Calculated properties

Formula & Symmetry & System & Theory & Substitution energy [eV] \\
\hline
hexagonal Laves phase ZrV2 & - & Ti at the vanadium position (Ti_V) (site 2 of 2), substituted fraction x = 1/24 & r2SCAN+D3(BJ) & 0.3 \\
Ge3 Sc5 & P63/mcm, #193 & Na at the Ge position (NaGe), substituted fraction x = 1/12 & r²SCAN & 4.7 \\